Calculated properties

Formula	Symmetry	Theory	Remark	Result
ThH2Br2	P-3m1	DFT-r2SCAN	-	(∂Eg/∂T)_V at T ≈ 300 K (fixed cell, r²SCAN phonons) -0.860 meV/K
monoclinic Ge4As3P5	Cm	r2SCAN+rVV10	-	density 3.95 g/cm^3; E_compound − E_competing phases 8 meV/atom; cohesive energy of the solid 3.62 eV/atom
Sr3Hf3O6(BO3)2	P-62m	DFT-r2SCAN	-	net magnetic moment μ 0.00 μ_B/atom
Pr2Pt8B	Amm2	r2SCAN+rVV10	4f moments left out	net magnetic moment μ 0.00 μ_B/atom
ScGe2As3S	P3m1	r2SCAN+rVV10	-	cell volume per atom 23.2 A^3/atom
cubic ScKRb2Br6	Fm-3m	r2SCAN+rVV10	-	computed E_gap 3.70 eV
orthorhombic Rh5Ca2B4	Fmmm	DFT-r2SCAN	-	formation energy from the elements -0.69 eV/atom
ZrTaTc2	Fm-3m	DFT-r2SCAN	-	formation energy from the elements -0.49 eV/atom